formula, case, method, Sc–As nearest-neighbour bond length for charge 0 [Å], "Sc displacement from the ideal lattice site, charge state 0 [Å]"
indium(III) arsenide, Sc_In center, r2SCAN+rVV10, 2.62, 0.11